Computed values

DFT (r2SCAN) run on Ti₆Al₂O (space group No. 164) finished: density = 4.392 g/cm³, average nearest-neighbor distance = 2.255 Å, unit-cell edge length a = 5.777 Å, cell length c = 4.672 Å, average nearest-neighbor distance at the 12-coordinate Al site = 2.872 Å
DFT (r2SCAN) run on NaBiSn2O6 (space group Imm2) finished: density = 7.354 g/cm³, average nearest-neighbor distance = 2.105 Å, unit-cell edge length a = 5.680 Å, unit-cell edge length b = 7.858 Å, cell length c = 5.720 Å, average nearest-neighbor distance at the 6-coordinate Sn site = 2.064 Å